DFT results

Formula, Space group, Method, Atomic volume [A^3/atom]
orthorhombic Hf2TiO6, "Immm, no. 71", MACE-MPA-0 (machine-learned potential), 10.4